Simulation summary

| crystal | symmetry | functional | remark | ΔEf [eV atom⁻¹] |
|---|---|---|---|---|
| intermetallic MgHfPtPd | No. 216 | TM | doubtful: it includes the strain energy of another functional's geometry | -0.8 |